{"formula": "a-Si:H with 10 at.% H (H12Si108 model)", "case": "reaction Si-H + HCl → Si-Cl + H2 of one molecule with one Si-H bond, at the bond with the lowest transition state found", "xc": "PBE0-D3(BJ) on r2SCAN+rVV10 geometries", "remark": "barely checked against measurements; a learned potential made the glass; probably about 0.2 eV too low, to judge by coupled cluster on molecules; a higher saddle may lie on the way", "E_act with respect to the molecule's most favorable state next to the bond [eV]": 1.03}
{"formula": "cubic ZrC", "sg": "Fm-3m", "case": "interstitial gold diffusion", "xc": "r2SCAN", "Bader charge on Au at the saddle point [e]": -0.38, "magnetic moment of Au at the transition state [Bohr magnetons]": 0, "defect relaxation volume in the saddle-point configuration [Å3]": 28.9, "closest Au-C contact in the saddle-point configuration [Å]": 2.01, "closest Au-Zr contact in the saddle-point configuration [Å]": 2.32}
{"formula": "diamond (C)", "case": "pair made of a nitrogen substitutional and a tin substitutional (N_C–Sn_C), charge 0, spin 1/2, about Cs symmetry, nucleus: Sn with 1 N at 1.85 Å and 3 C at 1.88 to 1.92 Å, part of the defect, 2.61 Å from the atom with the most spin", "xc": "PBEsol on HSE06 geometries", "remark": "the isotropic part lacks core polarization", "isotropic component of the tin-119 hyperfine tensor [MHz]": 59.6, "¹¹⁹Sn dipolar hyperfine coupling T (A∥ = a_iso + 2T) [MHz]": 5.26}
{"formula": "monoclinic HfO2", "case": "pair made of a sulfur substitutional on oxygen and an yttrium substitutional on hafnium (S_O–Y_Hf), charge 0, spin 1/2, on the O site with 3 Hf at a mean 2.08 Å, about C1 symmetry, nucleus: Hf with 7 O at 2.06 to 2.27 Å and 1 S at 2.76 Å, 2.76 Å from the atom with the most spin", "xc": "HSE06", "remark": "this charge is never the stable one; the isotropic part lacks core polarization", "A_iso(¹⁷⁷Hf) [MHz]": -10.5, "axial part (A∥ − A_iso)/2 of the ¹⁷⁷Hf hyperfine tensor [MHz]": 0.31}
{"formula": "α-quartz SiO2", "sg": "P3221", "case": "Tc on Si's site, net spin 4 μB at charge -1 and 3 μB at charge -2", "xc": "HISS", "remark": "such barriers missed their lab check, and real ones can be far lower", "classical activation energy for electron capture at charge -1, from the CC diagram [eV]": 0.00, "electron capture barrier from Marcus theory (initial charge state -1) [eV]": 0.00}
{"formula": "bare Pnma-NiSi(010) (shortest cell edge along b)", "case": "C atom (bonded to O and Co, and to Ni of the surface; one of 2 alike) of intact adsorbed dicobalt hexacarbonyl tert-butylacetylene, coverage 0.44 per nm²", "xc": "PBEsol ΔSCF on r2SCAN+rVV10 geometries", "remark": "not checked against measurements; the thin slab distorts; the surface is metastable, as it has a lower form; partly dissociated, with a bond stretched by over 18%; a bond of the surface opens", "core-level C 1s binding-energy shift (relative to C bonded to O and Co in gaseous CCTBA, a mean over 6 such atoms, after adding the adsorbate-free surface's work function) [eV]": -2.71}
{"formula": "the reaction MoO2Br2* → MoOBr2* + O* on Mo(110) precovered with 23.2 B per nm²", "case": "1.12 nm² cell", "xc": "harmonic transition-state theory on optB88-vdW//rev-vdW-DF2", "remark": "the same calculation in rev-vdW-DF2 missed its lab check on clean surfaces' barriers; a ligand has nearly left the adsorbed molecule; may be too fast, as any rise to the separated fragments isn't counted", "log10 kf(200 °C) in s⁻¹": 9.8, "log10 kf(300 °C) in s⁻¹": 10.3, "log10 kf(400 °C) in s⁻¹": 10.7}
{"formula": "bare TiC(100)", "case": "ordered monolayer of the thiol C12H26S (R-SH → RS* + ½ H2, R = dodecyl)", "xc": "optB88-vdW on rev-vdW-DF2 geometries", "remark": "not checked against measurements; a small difference, which magnifies errors", "ΔE_rxn per additional molecule for a coverage change from 3.57 to 4.29 nm⁻² (exothermic if negative) [eV]": -1.3, "ΔE_rxn per additional molecule for a coverage change from 4.29 to 5.36 nm⁻² (exothermic if negative) [eV]": -1.6}
{"formula": "the reaction Ru(C6H6)(chd)* → Ru(cyclo[CH2CHCHCHCHCH])(C6H6)* + H* on Al-terminated RuAl(100) precovered with 6.2 CH3 per nm²", "case": "1.61 nm² cell, chd: 1,3-cyclohexadiene", "xc": "harmonic transition-state theory on rev-vdW-DF2", "remark": "this method missed its lab check on clean surfaces' barriers; any barrier to entering the layer is left out; may be too fast, as any rise to the separated fragments isn't counted", "log₁₀ of the reaction probability per gas-surface collision at 300 °C, without blocking by the layer": -5.5}
{"formula": "amorphous 10:1:1 indium-gallium-zinc oxide", "case": "O atom (neighbours In at 2.07 Å (which has 5 O), In at 2.08 Å (5 O), In at 2.17 Å (6 O); 2.62 Å from the defect) at an O vacancy (charge 0; the missing O was bonded to 3 In and 1 Zn; nearest metals In at 2.1 Å, In at 2.1 Å, Zn at 2.6 Å, In at 2.9 Å and Zn at 3.7 Å)", "xc": "r2SCAN ΔSCF", "remark": "not checked against measurements; a learned potential made the glass", "O 1s core-level binding energy shift relative to the O average in the defect-free film [eV]": -0.12}
{"formula": "TaCl5 adsorbed on monolayer WSe2 (freestanding)", "case": "coverage 0.66 per nm², intact", "xc": "r2SCAN+rVV10", "distortion energy of the surface on adsorption [eV]": 0.00, "adsorbate contribution to the deformation energy [eV]": 0.11, "adsorbate-slab interaction energy, excluding deformation energies [eV]": -0.58, "dispersion component of the adsorption energy from the nonlocal correlation functional [eV]": -0.43, "change in zero-point energy upon adsorption [eV]": 0.01, "ω_max of the adsorbate (harmonic) [cm^-1]": 424}
{"formula": "AlN", "case": "pair made of a sulfur substitutional on nitrogen and a zirconium substitutional on aluminum (S_N–Zr_Al), charge 0, spin 1, about C3v symmetry, nucleus: Al with 4 N at 1.83 to 1.91 Å, 3.2 Å from the atom with the most spin, mean of 6 alike", "xc": "DD-PBE0 on HSE06 geometries", "Voronoi spin population of the atom [electrons]": 0.023}
{"formula": "cubic MgZn7Se8", "sg": "F-43m", "case": "potassium substitutional on magnesium (K_Mg), an ordered alloy", "xc": "r2SCAN with HSE06 band edges + a polaron self-interaction correction", "remark": "the host's gap may be too narrow; this method missed its lab check", "ε(0/-1) − Ev [eV]": 0.97, "Ec − ε(0/-1) [eV]": 1.53}
{"formula": "amorphous Si3N4 with NH2 and NH surface densities of 4.3 and 4.3 nm⁻²", "case": "etch step (*N)2(*NH)SiF + H2O(g) → (*N)2SiF(OH)···*NH2 (H2O adding across the Si-N back bond (to *NH)), at the Si that starts bonded to F at 1.61, N at 1.70, N at 1.78 and N at 1.82 Å, 1.16 nm² cell", "xc": "r2SCAN+rVV10", "remark": "its edge-sharing tetrahedra may be unusually reactive; one patch of a glass that a learned potential made; one site of one small amorphous model; other bonds change too; the surface is metastable, as it has a lower form", "ΔZPE_rxn (separated reactants → product) [eV]": 0.14}
{"formula": "hexagonal Ti3SiC2", "sg": "P63/mmc", "case": "platinum substitutional on titanium (Pt_Ti), the lowest of the inequivalent sites", "xc": "optB86b-vdW on r2SCAN geometries", "remark": "not checked against measurements", "dissolution energy of Pt with elemental bulk Pt and Ti as reference states [eV]": 2.73}
{"formula": "the reaction acac* + H2O* → Hacac* + OH* on Cu(111)", "case": "Hacac: acetylacetone (enol), acac: acetylacetonate", "xc": "r2SCAN+rVV10//rev-vdW-DF2", "remark": "the same calculation in rev-vdW-DF2 missed its lab check; a lower minimum lies just before the saddle", "reaction barrier referenced to the separately adsorbed reactants [eV]": 0.11}
{"formula": "c-BN", "case": "oxygen interstitial defect (O_i), charge +1, 1 unpaired electron", "xc": "HSE06 (partly with r2SCAN force constants) + T-matrix", "remark": "not checked against measurements; the defect's scattering is probably a little low; a charged defect's resonance can depend on the cell's size; leaves out scattering by the defect's spin or reorientation; from a small supercell, whose images affect the defect strongly", "lowest phonon resonance frequency (sharp or broad resonance) in the scattering phase shifts [THz]": 10}
{"formula": "amorphous Ga-Zn oxide (Ga:Zn = 2:1)", "case": "O atom (bonded to 2 Ga and 1 Zn; 2.65 Å from the defect) at interstitial H (charge -1; as a hydroxyl; nearest metals Zn at 2.2 Å, Zn at 2.5 Å, Ga at 2.5 Å, Ga at 2.7 Å and Ga at 2.7 Å)", "xc": "r2SCAN", "remark": "such values missed their lab check; a learned potential made the glass; the structure isn't a minimum in HSE06; metals trap two of the electrons; includes a lasting rearrangement of the glass", "¹⁷O quadrupolar coupling constant C_Q [MHz]": 4.46, "η (EFG)": 0.70}
{"formula": "interstitial H near the Al2O3/Si(001) interface", "case": "0.8 Å into the Si from interface 1, the upper (001) face of Si against Al2O3, bonded to 1 O at charge +1, bonded to 1 Si at charge -1", "xc": "HSE06", "remark": "one site in one model; one charge is only metastable; its depth differs with its charge; this method missed its lab check; includes rebonding", "defect level for the vertical transition from charge 0 to +1, measured from the silicon valence band edge [eV]": 0.73, "E_rel (q: 0 → +1, after the vertical transition) [eV]": 1.03, "offset ΔQ of the potential energy minima in the configuration coordinate diagram, +1/0 [amu^½ Å]": 10.3}
{"formula": "OH-terminated m-ZrO2(-111) (4.5 bridging OH nm⁻²)", "case": "C atom (in C5H5Zr; bonded to H, 2 C and Zr; one of 5 alike) of the adsorbed product of the step O-H* + (O)2Zr(C5H5)(NMe2)* → (O)3Zr(C5H5)* + HNMe2 (earlier: ZrCp(NMe2)3 binds at O-H and loses NMe2 as HNMe2, then the grafted group loses NMe2 as HNMe2 to another O-H), coverage 0.75 per nm²", "xc": "r2SCAN on r2SCAN+rVV10 geometries", "remark": "the product may have lower forms", "net Bader charge of the carbon atom in the ground state [e]": -0.21, "Bader atomic charge q(C) in the core-hole final state, hole charge counted [e]": -1.27, "ΔN_Bader of the adsorbate (core-hole state minus ground state, overestimates charge transfer)": 0.22}
{"formula": "additional lanthanum atom in the amorphous Y2Si2O7 matrix", "case": "charge +3, Fermi level at mid-gap, mean over cells' lowest sites", "xc": "PBEsol on r2SCAN geometries", "remark": "not checked against measurements; a learned potential made the glass", "formation energy in the La-rich limit (bulk La reference) [eV]": -4.01, "solution energy relative to an isolated La atom [eV]": -8.75}
{"formula": "otherwise H-covered 4H-SiC(0001)", "case": "reaction H(g) + SiH2Cl* → SiH2* + HCl(g) (abstraction by a radical) at a surface Si atom, a neighbouring Si bears H, 0.98 nm² cell", "xc": "transition-state theory on RPBE//r2SCAN+rVV10", "remark": "r2SCAN+rVV10 missed its lab check on barriers", "log10 of the gas-surface reaction rate in s⁻¹ per free site at a reactant gas pressure of 1 Torr and 1100 °C": 4.5, "log10 of the gas-surface reaction rate in s⁻¹ per free site at a reactant gas pressure of 1 Torr and 1350 °C": 4.7, "log10 of the gas-surface reaction rate in s⁻¹ per free site at a reactant gas pressure of 1 Torr and 1600 °C": 4.8}
{"formula": "Mg/W co-substituted Pca2₁ HfO2 (Mg on 3.12% of cation sites, W on 3.12% of cation sites)", "case": "stress-free, one quasi-random Hf30MgWO64 cell, single domain, axis 1 the long one and 3 along the polarization as counted from fluorite", "xc": "r2SCAN+rVV10", "remark": "not checked against measurements", "d33 piezoelectric coefficient [pm/V]": -2.0, "d31 piezoelectric coefficient [pm/V]": -3.7, "d32 piezoelectric coefficient [pm/V]": -1.7, "d15 piezoelectric coefficient [pm/V]": -3.1, "d24 piezoelectric coefficient [pm/V]": 6.7, "piezoelectric strain coefficient d33,f of a laterally clamped film, along c [pm/V]": -3.62}
{"formula": "(Na, Ta) co-substituted perovskite CaTiO3 (4 Na on Ca sites and 4 Ta on Ti sites per 8 formula units)", "case": "one quasi-random cell, stress-free, space group P1, pseudocubic axes a ≤ b ≤ c", "xc": "PBEsol on r2SCAN+rVV10 geometries", "remark": "not checked against measurements", "mean Born dynamical charge of titanium in the a direction [e]": 6.99, "site-averaged b-axis Born effective charge of titanium [e]": 6.73, "average Born effective charge of Ti along the c axis [e]": 6.58, "mean Born dynamical charge of tantalum in the a direction [e]": 7.98, "site-averaged b-axis Born effective charge of tantalum [e]": 7.92, "average Born effective charge of Ta along the c axis [e]": 7.76}
{"formula": "clean Ti(0001)", "case": "C atom (in C2H6N; bonded to 3 H and N) of reacted SiMe2(NMe2)2 (split into C4H10NSi (on Ti), 2 × H (on Ti) and C2H6N (on Ti)), coverage 0.84 per nm²", "xc": "r2SCAN ΔSCF on r2SCAN+rVV10 geometries", "remark": "not checked against measurements; other products may be lower", "C 1s CLS (reference: C bonded to 3 H and N in gaseous BDMADMS, adsorbate-free surface WF added) [eV]": -0.81, "initial-state part of the C 1s shift (relative to C bonded to 3 H and N in gaseous SiMe2(NMe2)2, after adding the adsorbate-free surface's work function) [eV]": 1.53, "final-state (screening) part of the C 1s shift (relative to C bonded to 3 H and N in gaseous SiMe2(NMe2)2, after adding the adsorbate-free surface's work function) [eV]": -2.34}
{"formula": "P-for-Si substitution in the near-interface region of SiO2 on polar-oriented 4H-SiC", "case": "2.3 Å into the amorphous SiO2 from interface 2, the C face, (000-1), of 4H-SiC against SiO2, at a site bonded to 1 C + 3 O", "xc": "HSE06", "remark": "one site in one model; its depth differs with its charge", "total spin moment in charge state +1 [Bohr magnetons]": 0.00, "shortest bond length of the P atom, to O, charge state +1 [Å]": 1.526, "atomic charge of P in the intrinsic atomic orbital basis, charge state +1 [e]": 2.03}
{"formula": "Nb(110) with 3.3 Cl per nm² on its terrace", "case": "etch step *NbCl3 + *Cl → NbCl4(g) (the Nb is an adatom, and takes Cl from the terrace), 1.23 nm² cell", "xc": "r2SCAN+rVV10", "remark": "the saddle may be that of another motion", "zero-point correction to the activation barrier [eV]": -0.01}
{"formula": "C_Si at the CoSi2(111)/Ti(0001) coincidence interface (Si-terminated CoSi2)", "case": "one solute atom per 0.86 nm², matched at 7:12 surface cells, rotated by 10.9°, Ti strained by -2.2% and -2.2%", "xc": "RPBE", "remark": "the same calculation in r2SCAN missed its lab check; an idealized interface, with no sites tried inside the Ti; the partner has distorted; the fracture surfaces are metastable; the interface was relaxed in a higher electronic state; a lower, rearranged form isn't counted; the conductor would break within itself first", "effect of solute on work of separation, per solute atom, Rice-Wang (positive = cohesion-enhancing, negative = embrittling), Ti-side fracture surface carrying the solute [eV]": -0.04}
{"formula": "tetragonal HfSiO4", "sg": "I41/amd", "case": "antimony substitutional on hafnium (Sb_Hf), charge -2, spin 1/2, about D2d symmetry, nucleus: Hf with 8 O at 2.03 to 2.39 Å, 3.64 Å from the atom with the most spin, mean of 4 alike", "xc": "DD-PBE0 on HSE06 geometries", "remark": "this charge is never the stable one", "Voronoi spin population of the atom [electrons]": 0.013}
{"formula": "outward diffusion of H at the N-terminated ε-TaN(10-11) surface", "case": "the most weakly bound atom of an adsorbed layer of 9.5 H atoms/nm² (8 per cell), with the others left on the surface, from its most stable site 2.15 to 4.3 Å deep to that up to 2.15 Å deep", "xc": "rev-vdW-DF2", "remark": "not checked against measurements", "energy barrier for the entire pathway, neglecting zero-point vibrational energy [eV]": 2.15, "ZPE(TS) − ZPE(IS) [eV]": -0.04, "pre-exponential factor at 300 °C [s⁻¹]": 1.2e+13}
{"formula": "near-surface P migration away from the bulk at stepped Ir(211)", "case": "1.4 P atoms/nm², from its most stable site up to 2.15 Å deep to that on the surface", "xc": "BEEF-vdW + harmonic transition-state theory on rescaled rev-vdW-DF2 geometries and vibrations", "remark": "not checked against measurements; a host atom moved far off its site; metastable, as a structure with a displaced host atom lies lower; the saddle leads to a state with a displaced host atom", "log10 of the rate coefficient in 1/s at 200 °C": 12.0, "log10 of the rate coefficient in 1/s at 300 °C": 12.2, "log10 of the rate coefficient in 1/s at 400 °C": 12.3}
{"formula": "the gas-phase protolysis SiBr4 + (CH3)3CNH2 → SiBr3NHC(CH3)3 + HBr", "xc": "transition-state theory with Eckart tunneling on ωB97M-V//ωB97X-D3(BJ)", "remark": "this method missed its lab check on rates", "base-10 logarithm of the high-pressure-limit probability of reaction per collision at 100 °C": -11.1, "base-10 logarithm of the high-pressure-limit probability of reaction per collision at 200 °C": -10.1, "base-10 logarithm of the high-pressure-limit probability of reaction per collision at 300 °C": -9.4, "base-10 logarithm of the high-pressure-limit probability of reaction per collision at 400 °C": -8.9}